r2SCAN+U gives O5TiW in P4/n a rigidity modulus of 36 GPa and a tensile modulus of 82 GPa.
r2SCAN gives BaO8Sc2Zn4 in P2/m a rigidity modulus of 53 GPa and a tensile modulus of 140 GPa.
r2SCAN+rVV10 gives ordered NiSb0.5As0.5 in P-6m2 a rigidity modulus of 52 GPa and a tensile modulus of 139 GPa.
r2SCAN predicts that Cu2ScZr in Fm-3m has a rigidity modulus of 38 GPa and a tensile modulus of 103 GPa.
r2SCAN predicts that Ge2Rh3Sn in P-62m has a rigidity modulus of 76 GPa and a tensile modulus of 197 GPa.
r2SCAN+rVV10 predicts that GeScSe3 in P-31m has a rigidity modulus of 19 GPa and a tensile modulus of 48 GPa.
r2SCAN+U gives CuLuO3 in Ama2 a rigidity modulus of 68 GPa and a tensile modulus of 178 GPa.
r2SCAN+U+rVV10 gives CuMg3O4 in I4/mmm a rigidity modulus of 110 GPa and a tensile modulus of 273 GPa.